Computed values

At the r²SCAN level, γ-titanium aluminide (remark: without LO-TO splitting) shows a highest Γ-point phonon frequency of 314 1/cm. According to PET-OMAD-S (machine-learned potential), monoclinic SnSiGe2 in C2/m, monoclinic (remark: without LO-TO splitting) has a highest Γ-point phonon frequency of 368 1/cm. At the PBEsol level, TaPt2 in Cmcm (+1.5% uniaxial strain along [100], other dimensions held) (remark: without LO-TO splitting) shows a highest Γ-point phonon frequency of 171 1/cm. According to HSE06, L12 MnNi3 in Pm-3m, cubic (ε = +2% along [001], all other strain components zero) (remark: without LO-TO splitting) has a highest Γ-point phonon frequency of 281 1/cm. According to MACE-MPA-0 (machine-learned potential), cubic lithium potassium sulfate (KLiSO4) in F-43m, cubic (remark: without LO-TO splitting) has a highest Γ-point phonon frequency of 1082 1/cm. At the GFN1-xTB (tight binding) level, Ti3VC2N2 in Cmmm (remark: without LO-TO splitting) shows a highest Γ-point phonon frequency of 590 1/cm. According to HSE06, rhombohedral PtNi2Si4 in R-3m, rhombohedral (at 3 gigapascals) (remark: without LO-TO splitting) has a highest Γ-point phonon frequency of 400 1/cm. At the SevenNet-l3i5 (machine-learned potential) level, orthorhombic NaAg2Cl3 in Immm, orthorhombic (remark: without LO-TO splitting) shows a highest Γ-point phonon frequency of 243 1/cm.